Q: What does PET-OMat-S (machine-learned potential) give for CaAu2Sn2 (P2_1/m)?
A: The lowest zone-center optical phonon frequency (negative if imaginary) is 21.18 cm^-1.

Task: estimate the revTPSS result for ZrTi2Ru3 (P4/mmm).
Answer: DOS within ~0.2 eV of E_F 0.264 states/eV per atom

Q: What does PBEsol give for ScInN2 (P3m1) (under uniaxial strain of -4.5% in the [1-100] direction, other dimensions fixed)?
A: The strain energy E_s is 22.24 meV atom⁻¹ and the uniaxial stress (tension positive) is -10.55 GPa.

Task: estimate the HSE06 result for RbMnSe2 (I-4m2).
Answer: cell volume per atom 29 Å³/atom